DFT results

Compound & Case & Theory & Net spin on the atom (in its Voronoi cell) [electrons] \\
\hline
diamond cubic Si & Cd substitutional (CdSi), charge +1, spin 3/2, about Td symmetry, nucleus: Si with 3 Si at 2.33 Å and 1 Cd at 2.58 Å, 2.58 Å from the atom with the most spin, mean of 4 alike & PBEsol on HSE06 geometries & 0.218 \\